{"formula": "cubic Au1 Cu7", "sg": "No. 225", "xc": "r2SCAN", "bulk modulus [GPa]": 161}